Calculated properties

At the DFT-r2SCAN level, AlZn2Y (Cmcm) shows a bulk modulus B0 of 83 GPa.